When YSc2AlN4 (yttrium scandium aluminum nitride) in I4/mmm is calculated with vdW-DF, the theoretical band-gap energy is 0.50 eV.
We ran BLYP on Nb3AsP2 in Imm2 and found that its theoretical band-gap energy is 0.00 eV.
We ran HSE06@PBE on Zn4Se3Te in Cm (under uniaxial strain of +3% in the [010] direction) and found that its theoretical band-gap energy is 1.69 eV.
We ran PW91 on Cd2AsF in R-3m (at p = 10 GPa) and found that its theoretical band-gap energy is 0.00 eV.
We ran DFT-PBEsol on Sc4AlBN6 in P3m1 and found that its theoretical band-gap energy is 2.03 eV.
When CdZn2O3 (cadmium zinc oxide) in P3m1 (-2% isotropic strain within the (0001) plane) is calculated with DFT-PBEsol, the theoretical band-gap energy is 0.00 eV.
We ran DFT-PBEsol on TaNbSi4 (tantalum niobium silicide) in P2 (+2.25% shear, axes [001] and [100]) and found that its theoretical band-gap energy is 0.00 eV.
When AlTaCSi in R3m is calculated with SCAN, the theoretical band-gap energy is 0.00 eV.